First-principles data

crystal; functional; remark; structural energy difference relative to the P3121 form [meV/atom]
CdI2-type germanium(IV) sulfide; r2SCAN-L; doubtful: it includes the strain energy of another functional's geometry; 41.25